Computed values

At the HISS + transition-state theory with r2SCAN prefactors level, H interstitial in low-density amorphous InGaZnO₄ (5.53 g/cm³) (remark: a learned potential made the glass; the activation energy is too high, to judge by measurements) shows a standard deviation across samples of the Arrhenius activation energy of defect diffusion, charge state +1, 100 to 400 °C of 0.17 eV.